Compound, Symmetry, Method, Average distance between each Cl atom and its closest neighbour [Å]
monoclinic CdBiO2Cl, No. 11, PBE+D3(BJ), 2.532